Computed values

Sr₃IrO₅ (#4) by DFT (r2SCAN) (remark: the magnetic order is undecided) => maximum local moment m_max 0.47 Bohr magnetons, volume magnetization μ0M 0.09 T
VCr₃Al₂ (#164) by DFT (r2SCAN) => maximum local moment m_max 2.77 Bohr magnetons, volume magnetization μ0M 0.90 T, abs((N_↑ − N_↓)/(N_↑ + N_↓)) at EF 23 %